DFT results

1. a-SiCN:H (21 at.% H, Si46N32C26H28), reaction Si-N + HF → Si-F + H-N of one molecule with one Si-N bond, at the bond with the most stable TS found: PBE0-D3(BJ) on r2SCAN+rVV10 geometries (remark: barely checked against measurements; the glass is a bond-switching model; this glass's gap and easiest reactions may be those of defects; probably about 0.2 eV too low, to judge by coupled cluster on molecules) energy barrier relative to the most stable pre-reaction complex at the bond 0.27 eV